1. Pb2SSe, sheet, +0.5% biaxial strain in its plane: vdW-DF-cx (remark: doubtful) ionization energy 4.43 eV
2. CSi₂ [P3m1, #156]: MACE-MPA-0 (machine-learned potential) formation energy 0.20 eV/atom
3. Bi₂SbTe₃ [P-3m1, #164]: GGA-PBEsol formation energy -0.06 eV/atom
4. Nb2Mo4IrPt [Pm]: LDA calculated band-gap energy 0.00 eV